Simulation summary

With DFT-PBEsol, we obtain for the monoclinic disilver telluride (001) surface (film thickness 11.4 Å) a surface energy of 0.5 J/m².

Calculations on the In3As2Sb (11-20) surface in P3m1, no. 156 (film thickness 4.4 Å) with DFT-PBE (remark: doubtful: it includes the strain energy of another functional's geometry) yield a surface energy of 0.3 J/m².

With WC, we obtain for the (100) surface of TiTaSi2 in Immm (5.4 Å film) (remark: doubtful: it includes the strain energy of another functional's geometry) a surface energy of 2.3 J/m².

With SevenNet-l3i5 (machine-learned potential), we obtain for the ordered GaP0.5As0.5 (11-20) surface in P3m1, no. 156 (film thickness 3.9 Å) a surface energy of 0.5 J/m².

Calculations on the AlSrGeH (11-20) surface in P3m1, no. 156 (film thickness 8.5 Å) with PET-OMAD-S (machine-learned potential) yield a surface energy of 1.0 J/m².

Calculations on the (100) surface of epsilon-Ti2N in P42/mnm (9.9 Å film) with DFT-r2SCAN yield a surface energy of 3.0 J/m².

With SevenNet-l3i5 (machine-learned potential), we obtain for the GaCo3 (0001) surface in P63/mmc, no. 194 (film thickness 6.1 Å) a surface energy of 1.8 J/m².

Calculations on the FeNi3 (100) surface in Pmmn, no. 59 (film thickness 8.0 Å) with DFT-PBEsol yield a surface energy of 2.4 J/m².